DFT results

LaY3In4 in Pmma, Y 3d core level, reference: yttrium, in space group 194
functional: DFT (r2SCAN)
binding energy E_B (E_F = 0): 156.14 eV
XPS binding energy shift: 0.34 eV
initial-state core-level shift: 0.51 eV
core-level shift due to final-state effects: -0.17 eV